Calculated properties

When TaRh2Au (Pmmn) is calculated with r2SCAN, the Im ε_inter at ħω = 0.5 eV is 47, the Im ε_inter at ħω = 0.75 eV is 54, the Im ε_inter at ħω = 1 eV is 46, the Im ε_inter at ħω = 1.25 eV is 34, the Im ε_inter at ħω = 1.5 eV is 30 and the Im ε_inter at ħω = 2 eV is 28.
We ran r2SCAN on Mg2PtCu (Fm-3m) and found that its Im ε_inter at ħω = 0.5 eV is 38, its Im ε_inter at ħω = 0.75 eV is 43, its Im ε_inter at ħω = 1 eV is 35, its Im ε_inter at ħω = 1.25 eV is 21, its Im ε_inter at ħω = 1.5 eV is 9.4 and its Im ε_inter at ħω = 2 eV is 7.9.
When PaMn2Si2C (P4/mmm) is calculated with r2SCAN, the Im ε_inter at ħω = 0.5 eV is 73, the Im ε_inter at ħω = 0.75 eV is 40, the Im ε_inter at ħω = 1 eV is 32, the Im ε_inter at ħω = 1.25 eV is 30, the Im ε_inter at ħω = 1.5 eV is 25 and the Im ε_inter at ħω = 2 eV is 16.
We ran r2SCAN on Cu3S2 (Cm) and found that its Im ε_inter at ħω = 0.5 eV is 26, its Im ε_inter at ħω = 0.75 eV is 14, its Im ε_inter at ħω = 1 eV is 6.2, its Im ε_inter at ħω = 1.25 eV is 2.5, its Im ε_inter at ħω = 1.5 eV is 1.1 and its Im ε_inter at ħω = 2 eV is 1.1.
When Mg3Ag (Pmmn) is calculated with r2SCAN, the Im ε_inter at ħω = 3 eV is 4.9 and the Im ε_inter at ħω = 5 eV is 0.98.
We ran r2SCAN on TaPd5Al2 (I4/mmm) and found that its Im ε_inter at ħω = 3 eV is 22 and its Im ε_inter at ħω = 5 eV is 7.3.
We ran r2SCAN on YScIr2Ge4 (Immm) and found that its Im ε_inter at ħω = 3 eV is 16 and its Im ε_inter at ħω = 5 eV is 9.9.
We ran r2SCAN on LaOsRhB2 (F222) and found that its Im ε_inter at ħω = 3 eV is 14 and its Im ε_inter at ħω = 5 eV is 8.0.
When SrAg2Au4 (I4/mmm) is calculated with r2SCAN, the Im ε_inter at ħω = 3 eV is 6.0 and the Im ε_inter at ħω = 5 eV is 4.4.
We ran r2SCAN on TbNi4B (P6/mmm) and found that its Im ε_inter at ħω = 0.5 eV is 77, its Im ε_inter at ħω = 0.75 eV is 61, its Im ε_inter at ħω = 1 eV is 45, its Im ε_inter at ħω = 1.25 eV is 31, its Im ε_inter at ħω = 1.5 eV is 30 and its Im ε_inter at ħω = 2 eV is 26.
We ran r2SCAN on Ni8Ru (I4/mmm) and found that its Im ε_inter at ħω = 3 eV is 13 and its Im ε_inter at ħω = 5 eV is 4.7.
When Rh2FeSb (I4/mmm) is calculated with r2SCAN, the Im ε_inter at ħω = 0.5 eV is 28, the Im ε_inter at ħω = 0.75 eV is 26, the Im ε_inter at ħω = 1 eV is 24, the Im ε_inter at ħω = 1.25 eV is 19, the Im ε_inter at ħω = 1.5 eV is 17 and the Im ε_inter at ħω = 2 eV is 22.
When L21 HoAg2In is calculated with r2SCAN, the Im ε_inter at ħω = 0.5 eV is 17, the Im ε_inter at ħω = 0.75 eV is 12, the Im ε_inter at ħω = 1 eV is 23, the Im ε_inter at ħω = 1.25 eV is 24, the Im ε_inter at ħω = 1.5 eV is 20 and the Im ε_inter at ħω = 2 eV is 23.
We ran r2SCAN on ScMgIrPt (F-43m) and found that its Im ε_inter at ħω = 3 eV is 6.3 and its Im ε_inter at ħω = 5 eV is 12.
When LaScNi2 (Amm2) is calculated with r2SCAN, the Im ε_inter at ħω = 3 eV is 14 and the Im ε_inter at ħω = 5 eV is 8.1.
When Mg6CuSi (Amm2) is calculated with r2SCAN, the Im ε_inter at ħω = 0.5 eV is 122, the Im ε_inter at ħω = 0.75 eV is 88, the Im ε_inter at ħω = 1 eV is 62, the Im ε_inter at ħω = 1.25 eV is 43, the Im ε_inter at ħω = 1.5 eV is 32 and the Im ε_inter at ħω = 2 eV is 18.